DFT results

Ga4Cr2O9 in P-3c1 by r2SCAN+U -> electron density of states mass 6.5 m_e, effective density of conduction states at 300 K 4.1e+20 per cm³, distance to the next conduction band of its spin 0.00 eV, hole mass 5.2 m_e, hole density of states mass 6.3 m_e, effective density of valence states at 300 K 4e+20 per cm³
Ca3MgSi2O8 in P21/c by r2SCAN -> electron density of states mass 0.49 m_e, effective density of conduction states at 300 K 8.5e+18 per cm³, distance to the next conduction band 0.55 eV, hole mass 7.8 m_e, hole density of states mass 13 m_e, effective density of valence states at 300 K 1.2e+21 per cm³
CsK2CuO2 in I4/mmm by r2SCAN -> electron density of states mass 3.6 m_e, effective density of conduction states at 300 K 1.7e+20 per cm³, distance to the next conduction band 1.40 eV, hole mass 6.4 m_e, hole density of states mass 9.7 m_e, effective density of valence states at 300 K 7.6e+20 per cm³
RbFeCl₃·2H₂O in Pcca by r2SCAN+U -> electron density of states mass 16 m_e, effective density of conduction states at 300 K 1.7e+21 per cm³, distance to the next conduction band of its spin 0.00 eV, hole mass 35 m_e, hole density of states mass 19 m_e, effective density of valence states at 300 K 2.1e+21 per cm³
FrInO$_2$ (francium indium oxide) in No. 122 by r2SCAN -> electron density of states mass 0.29 m_e, effective density of conduction states at 300 K 3.9e+18 per cm³, distance to the next conduction band 3.37 eV, hole mass 4.3 m_e, hole density of states mass 6.6 m_e, effective density of valence states at 300 K 4.3e+20 per cm³
AsFeTe in No. 4 by r2SCAN -> electron density of states mass 6.3 m_e, effective density of conduction states at 300 K 3.9e+20 per cm³, distance to the next conduction band 0.00 eV, hole mass 2.9 m_e, hole density of states mass 4.5 m_e, effective density of valence states at 300 K 2.4e+20 per cm³
LiCuPaS$_3$ (lithium copper protactinium sulfide) in No. 11 by r2SCAN -> electron density of states mass 19 m_e, effective density of conduction states at 300 K 2.1e+21 per cm³, distance to the next conduction band of its spin 0.00 eV, hole mass 2.0 m_e, hole density of states mass 4.0 m_e, effective density of valence states at 300 K 2e+20 per cm³
CsGdCdS$_3$ (cesium gadolinium cadmium sulfide) in No. 63 by r2SCAN+rVV10 -> electron density of states mass 17 m_e, effective density of conduction states at 300 K 1.7e+21 per cm³, distance to the next conduction band of its spin 0.00 eV, hole mass 1.9 m_e, hole density of states mass 3.5 m_e, effective density of valence states at 300 K 1.6e+20 per cm³